cubic IrSn2 (Fm-3m) by HSE06 => formation energy -0.37 eV atom⁻¹
Si4GePd3 (R3) by rMS-RPBEl => formation energy -0.12 eV atom⁻¹
orthorhombic WCrB2 (Amm2) by r²SCAN => formation energy -0.38 eV atom⁻¹
tetragonal CeCo2P2 (I4/mmm) by r²SCAN (remark: doubtful) => formation energy -1.03 eV atom⁻¹
monoclinic In2GaAsBi2 (Cm) by PBEsol => formation energy 0.03 eV atom⁻¹
tetragonal KLi2BN2 (I4/mmm) by PET-OMAD-S+D3(BJ) (machine-learned potential) => formation energy -0.89 eV atom⁻¹
Ga8N5P3 (P3m1) by PET-OMat-S (machine-learned potential) => formation energy -0.26 eV atom⁻¹
orthorhombic Cs2HgBr (Cmcm) by PET-OMat-S (machine-learned potential) => formation energy -1.07 eV atom⁻¹
monoclinic Ag3Cd2BiO6 (C2/m) by PBEsol => formation energy -0.69 eV atom⁻¹
orthorhombic Mo3TiC4 (Cmmm) by MACE-MPA-0 (machine-learned potential) => formation energy -0.17 eV atom⁻¹
hexagonal Ni3In2Ge (P6/mmm) by LDA => formation energy -0.23 eV atom⁻¹
CuAuAl2S4 (I-4) by MACE-MPA-0+D3(BJ) (machine-learned potential) => formation energy -0.76 eV atom⁻¹
monoclinic HfTaPd10 (C2/m) by r²SCAN+SOC => formation energy -0.53 eV atom⁻¹
Mg2HgN2 (I4/mmm) by rev-vdW-DF2 (remark: doubtful: it includes the strain energy of another functional's geometry) => formation energy -0.35 eV atom⁻¹
monoclinic Si2STeSe2 (Cm) by vdW-DF2 => formation energy -0.32 eV atom⁻¹
monoclinic MgAs4 (P21/c) by TPSS => formation energy -0.26 eV atom⁻¹; vs experiment: MgAs4 (P41212): formation enthalpy -126 kJ/mol (298 K)
orthorhombic Al2Ga3N4P (Imm2) by PBEsol => formation energy -0.69 eV atom⁻¹
cubic SnCuGe (F-43m) by HSE06 => formation energy 0.16 eV atom⁻¹
tetragonal La2InGe (P4/mmm) by SCAN+rVV10 => formation energy -0.76 eV atom⁻¹
monoclinic Sr4Se2BrCl3 (Cm) by r²SCAN+SOC => formation energy -2.58 eV atom⁻¹
hexagonal InScAu2Si2 (P-6m2) by PBEsol => formation energy -0.47 eV atom⁻¹
BePbSSe (R3m) by r²SCAN => formation energy -0.61 eV atom⁻¹
orthorhombic Rb3NaLiI5 (Imm2) by PET-OMat-S (machine-learned potential) => formation energy -1.47 eV atom⁻¹
Rb2Li2SeTe (P4mm) by r²SCAN => formation energy -1.32 eV atom⁻¹